DFT results

crystal  system  theory  remark  E_ads for reactive adsorption from the gas phase (negative if exothermic) [eV]
SiH3(NEt2) adsorbed on bare Ir(111)  coverage 0.98 per nm², reacted: split into SiC4H10N (on Ir) and 3 × H (on Ir), 3 Si-H bonds opened  r2SCAN+rVV10  this method missed its lab check  -4.36
ZnMe2 adsorbed on hydroxylated bixbyite In2O3(111), with 3.4 bridging OH per nm²  coverage 0.56 per nm², reacted: split into ZnCH3 (on O) and CH3 (on O), 1 Zn-C bond opened  rev-vdW-DF2//r2SCAN+rVV10  not checked against measurements; electrons probably enter the slab's conduction band, so it's sensitive to the cell and method; other products may be lower  -1.50
CF2 on mono-F-terminated Si(100)-(2×1), both dimer atoms carrying one F each  coverage 0.85 per nm², reacted: its C on 2 Si, inserted into a surface bond, and in the surface 1 Si-Si bond opened  HSE06-D3//r2SCAN+rVV10  not checked against measurements; other products may be lower  -2.49
ClF3 adsorbed on hydroxylated monoclinic HfO2(-111) with 2.3 × 10¹⁴ terminal and 2.3 × 10¹⁴ bridging OH per cm²  coverage 0.76 per nm², reacted: split into F2Cl (on Hf) and F (on Hf), 1 Cl-F bond opened  HSE06-D3//r2SCAN+rVV10  not checked against measurements; other products may be lower  -3.06
HfCp2Me2 adsorbed on dried amorphous SiO2, with strained, exposed Si and 1.4 free OH per nm²  coverage 0.69 per nm², reacted: split into HfC11H13 (on O) and CH3 (on Si), 1 Hf-C bond opened  ωB97M-V//r2SCAN+rVV10  the same calculation in r2SCAN+rVV10 missed its lab check; one small patch, and a learned potential made the glass; the surface is metastable, as it has a lower form; other products may be lower  -4.20
O2 on mono-H-terminated Ge(100)-(2×1), both dimer atoms carrying one H each  coverage 0.78 per nm², reacted: 2 of its O on 1 Ge, inserted into a surface bond, and in the surface 1 Ge-Ge bond opened  ωB97M-V//r2SCAN+rVV10  not checked against measurements; other products may be lower  -1.46
ZnMe2 adsorbed on Si0.5Ge0.5(100)-(2×1), with one H on each dimer atom  coverage 0.82 per nm², reacted: split into ZnCH3 (on Ge) and CH3 (on Si), 1 Zn-C bond opened  rev-vdW-DF2//r2SCAN+rVV10  not checked against measurements; one random arrangement of the alloy; other products may be lower  -0.69
Ga(iPr)3 adsorbed on bare Cu(111)  coverage 0.67 per nm², reacted: split into GaC6H14 (on Cu) and C3H7 (on Cu), 1 Ga-C bond opened  rev-vdW-DF2  the same calculation in r2SCAN+rVV10 missed its lab check; other products may be lower  -1.35
NF3 on hydroxylated anatase TiO2(001) with 4.7 terminal OH per nm²  coverage 0.78 per nm², reacted: split into NO (with O from the surface, unbound) and 3 × F (on Ti), 3 F-N bonds opened  RPBE-D3//r2SCAN+rVV10  not checked against measurements; the real surface's reconstruction is left out; other products may be lower  -3.86
SiMe3(OH) adsorbed on hydroxylated monoclinic ZrO2(-111), with 4.5 bridging OH per nm²  coverage 0.75 per nm², reacted: split into SiC3H9O (on Zr) and H (on O), 1 O-H bond opened  RPBE-D3//r2SCAN+rVV10  not checked against measurements; other products may be lower  -1.50
SiMe3F adsorbed on bare RuAl(110)  coverage 1.00 per nm², reacted: split into SiC2H6F (on Ru) and CH3 (on Ru), 1 Si-C bond opened  r2SCAN+rVV10  this method missed its lab check; other products may be lower  -1.11
ZrCp(NMe2)3 adsorbed on bare amorphous InGaZnO4  coverage 0.86 per nm², reacted: split into ZrC9H17N2 (on O and Zn) and C2H6N (on Ga), 1 Zr-N bond opened  HSE06-D3//r2SCAN+rVV10  not checked against measurements; one small patch, and a learned potential made the glass; other products may be lower  -4.13
AlMe2Cl adsorbed on bare β-Si3N4(10-10)  coverage 0.76 per nm², reacted: split into AlCH3 (on N), CH3 (on Si) and Cl (on Si), 1 Al-C and 1 Al-Cl bonds opened  ωB97M-V//r2SCAN+rVV10  not checked against measurements; counts from the monomer, though the vapour can be largely dimers  -7.58
HCl on GaN(0001) with F:top-Ga = 3:4  coverage 0.95 per nm², reacted: split into Cl (on Ga) and H (on F), 1 Cl-H bond opened  rev-vdW-DF2//r2SCAN+rVV10  not checked against measurements; the slab has an unscreened polarization field; other products may be lower  -1.31
TaF5 adsorbed on bare NiSi(010), in the setting Pnma, whose b is the shortest axis  coverage 0.89 per nm², reacted: split into TaF4 (on Si) and F (on Si), 1 Ta-F bond opened  r2SCAN+rVV10  not checked against measurements; the thin slab distorts; counts from the monomer, though the vapour can be largely dimers; other products may be lower  -1.89
PCl3/TiN(100), clean surface  coverage 0.86 per nm², reacted: split into PCl2 (on Ti) and Cl (on Ti), 1 P-Cl bond opened  vdW-DF2  the same calculation in r2SCAN+rVV10 missed its lab check  -3.06
Co(CO)3(NO) on the Ru(0001) surface covered by one monolayer of H occupying fcc threefold hollows  coverage 0.99 per nm², reacted: CoC3HNO4 (with H from the surface, on H and Ru)  r2SCAN+rVV10  not checked against measurements; other products may be lower  -0.83
MoCl5 adsorbed on bare bixbyite-structured Y2O3(111)  coverage 0.52 per nm², reacted: split into MoCl4 (on O and Y) and Cl (on Y), 1 Mo-Cl bond opened  RPBE-D3//r2SCAN+rVV10  not checked against measurements; other products may be lower  -4.37
AlMe3 adsorbed on W(110), with half a layer of O in threefold hollows (2×1)  coverage 0.88 per nm², reacted: split into AlC2H6 (on O) and CH3 (on W), 1 Al-C bond opened  rev-vdW-DF2  not checked against measurements; counts from the monomer, though the vapour can be largely dimers; other products may be lower  -2.14
WCl5 on the 0.5 ML threefold-O (2×1) precovered Mo(110) surface  coverage 0.89 per nm², reacted: split into WCl4 (on Mo and O) and Cl (on Mo), 1 W-Cl bond opened  r2SCAN+rVV10  not checked against measurements; other products may be lower  -3.68
B2H6 adsorbed on the clean Co(0001) surface  coverage 1.19 per nm², reacted: split into B2H5 (on Co) and H (on Co), 2 B-H bonds opened  rev-vdW-DF2  the same calculation in r2SCAN+rVV10 missed its lab check  -2.34
hydroxylated wurtzite ZnO(0001) (5.6 bridging OH per nm²) with adsorbed BCl3  coverage 0.92 per nm², reacted: split into BCl (on O) and 2 × Cl (on Zn), 2 B-Cl bonds opened  r2SCAN+rVV10  not checked against measurements; the slab has an unscreened polarization field; other products may be lower  -5.19
EtSH adsorbed on bare β-Ga2O3(010)  coverage 0.73 per nm², reacted: split into C2H5S (on Ga) and H (on O), 1 S-H bond opened  rev-vdW-DF2//r2SCAN+rVV10  not checked against measurements; the surface is metastable, as it has a lower form; other products may be lower  -2.67
AlHMe2 adsorbed on bare Rh(111)  coverage 1.01 per nm², reacted: split into AlC2H6 (on Rh) and H (on Rh), 1 Al-H bond opened  rev-vdW-DF2  the same calculation in r2SCAN+rVV10 missed its lab check; counts from the monomer, though the vapour can be largely dimers; other products may be lower  -3.12